DFT results

## gaseous GeH3, name: germyl radical
ωB97X-D3(BJ) results
zero-point energy: 0.556 eV

## gaseous Ti(OtBu)2⁺, doublet, cation of: bis(tert-butoxo)titanium
ωB97X-D3(BJ) results
zero-point energy: 6.886 eV

## gaseous Sc(OMe)⁺, doublet, cation of: methoxoscandium
ωB97X-D3(BJ) results
zero-point energy: 1.137 eV
lowest harmonic wavenumber: 163 cm-1
highest harmonic wavenumber: 3155 cm-1

## gaseous SnCl3(NEt2)⁺, doublet, cation of: trichloro(diethylamido)tin
ωB97X-D3(BJ) results
remark: the ion is at best metastable
zero-point energy: 3.887 eV

## gaseous Ga(vinyl)3, name: trivinylgallium
ωB97X-D3(BJ) results
zero-point energy: 3.447 eV

## gaseous NiF(dmamp)⁺, doublet, cation of: (1-dimethylamino-2-methyl-2-propoxo)fluoronickel
ωB97X-D3(BJ) results
zero-point energy: 5.607 eV

## gaseous SeF6⁺, doublet, in loosely held pieces, cation of: selenium hexafluoride
ωB97X-D3(BJ) results
zero-point energy: 0.424 eV
lowest harmonic wavenumber: 99 cm-1
highest harmonic wavenumber: 870 cm-1

## gaseous Co(SiCl3)(CO), name: carbonyl(trichlorosilyl)cobalt
ωB97X-D3(BJ) results
zero-point energy: 0.378 eV
lowest harmonic wavenumber: 36 cm-1
highest harmonic wavenumber: 2217 cm-1

## gaseous NbMe, name: methylniobium
ωB97X-D3(BJ) results
zero-point energy: 0.902 eV
lowest harmonic wavenumber: 393 cm-1
highest harmonic wavenumber: 3100 cm-1

## gaseous Ge(SH)2, name: bis(sulfanyl)germanium
ωB97X-D3(BJ) results
zero-point energy: 0.538 eV
lowest harmonic wavenumber: 151 cm-1
highest harmonic wavenumber: 2752 cm-1

## gaseous Sn(NH2)3⁺, singlet, cation of: triamidotin
ωB97X-D3(BJ) results
remark: a structure keeps a stray imaginary mode
zero-point energy: 2.039 eV

## gaseous SnCl4⁺, doublet, cation of: tin tetrachloride
ωB97X-D3(BJ) results
zero-point energy: 0.133 eV
lowest harmonic wavenumber: 79 cm-1
highest harmonic wavenumber: 477 cm-1

## gaseous InMe3(NHMe2)⁻, doublet, in loosely held pieces, anion of: (dimethylamine)trimethylindium
ωB97X-D3(BJ) results
remark: the ion is at best metastable
zero-point energy: 5.386 eV

## gaseous SiF3(OPh)⁺, doublet, cation of: trifluoro(phenoxy)silane
ωB97X-D3(BJ) results
zero-point energy: 2.868 eV

## gaseous GaFBr2, name: dibromofluorogallium
ωB97X-D3(BJ) results
zero-point energy: 0.109 eV

## gaseous W(CO)4(PH3)⁺, doublet, cation of: tetracarbonyl(phosphine)tungsten
ωB97X-D3(BJ) results
zero-point energy: 1.646 eV